KRb3Pt2H4 (space group P-4m2), -1.6% uniaxial strain along [100] by HLE17 => theoretical min. direct gap 2.936 eV
SnB2TiSe6 (space group R-3) by SevenNet-l3i5 (machine-learned potential) => isotropic shear modulus μ (Hill approximation) 14.20 GPa, isotropic Young's modulus in the Voigt–Reuss–Hill (VRH) scheme 37.50 GPa, C11 68.05 GPa, C12 28.91 GPa, C13 23.76 GPa, C33 39.12 GPa
2H-silicon, +0.5% uniaxial strain along [0001] by GFN1-xTB (tight binding) => energy difference ΔE with respect to the unstrained lattice 0.264 meV/atom, uniaxial tensile stress (negative in compression) 0.761 GPa
Sc2N (space group P63mc) by DFT-r2SCAN => volume per atom 16 A^3/atom
W10CuAg (space group Immm) by DFT-r2SCAN => density of electronic states g(E) within roughly 0.4 eV on either side of the Fermi level 0.773 states/eV per atom, maximum zone-centre phonon frequency ω_max of the modelled cell 207.3 cm-1, formation energy referenced to the Cmmm phases of W5Ag and W5Cu 0.275 meV/atom
SrPb3Ga4O10 (space group P1) by DFT-PBEsol => softest optical mode frequency at q = 0 (negative if unstable) 35.16 cm-1, mean electronic dielectric constant ε∞ 5.560, direction-averaged n(0) 2.358
Ca3Hf2PbO9 (space group P-3m1) by DFT-r2SCAN => electron band mass 0.49 m0
LaNiBi (space group P63/mmc), on the lattice of LaNiSb by DFT-r2SCAN => softest optical mode frequency at q = 0 (negative if unstable) -63.08 cm-1
In2Sb2TeSe5 (space group Pm) by rVV10 => ρ 5.805 g/cm³, avg. NN distance rNN 2.832 Å, lattice constant a 7.180 Å, length of lattice vector b 4.167 Å, unit-cell edge length c 9.829 Å, β (conventional cell) 104.4 degrees
Li2HgPbTe4 (space group I-42m) by DFT-PBEsol => bulk modulus 26 GPa
InGaAl2N4 (space group C2/m), at 8 GPa by PBE0 => theoretical bandgap energy 4.5 eV
ordered Ge0.125Si0.875 (space group P-4m2), +3% biaxial strain in the (001) plane by DFT (LDA) => volume per atom 21 A^3/atom
Pd3Zn (space group Pm-3m) by DFT-PBEsol (remark: doubtful) => density of electronic states g(E) within roughly 0.2 eV on either side of the Fermi level 0.949 states/eV per atom, mean Fermi velocity ⟨vF⟩ 3.288 10⁵ m/s
Zn4SSe2Te (space group Cmmm) by DFT-HSE06 => softest optical mode frequency at q = 0 (negative if unstable) -97.90 cm-1
Al4BP5 (space group R3m) by DFT-PBEsol (remark: doubtful) => electron band mass 0.22 m0
BSiPN4 (space group R3) by optPBE-vdW (remark: without LO-TO splitting) => maximum zone-center phonon frequency (no LO-TO splitting) 1348 cm-1